HSE06 predicts that the (110) surface of chalcopyrite CdSiSb2 (4.5 Å film) has an electron affinity χ of 4.28 eV.
MS-PBEl gives the (110) surface of tetragonal Au4Nb (I4/m, tetragonal) (13.5 Å film) a work function of 5.08 eV.
B3LYP predicts that triclinic Ga6InAlTe4Se4 (P1, triclinic) has a calculated bandgap of 1.56 eV.
HISS gives the (010) surface of monoclinic Bi2ScS4Cl (C2/m, monoclinic) (5.9 Å film) a calculated Eg^dir of 2.082 eV.